Computed values

When NaRhGe3 [I4mm] is calculated with PET-OMat-S (machine-learned potential), the bulk modulus B_0 is 70 GPa.

In experiments on GaN (wurtzite, P63mc), the hole mass is 0.8 m_e (approximate). When GaN [P6_3/mmc] is calculated with rVV10 (remark: doubtful), the hole conductivity effective mass (directional harmonic mean) is 1.637 mₑ.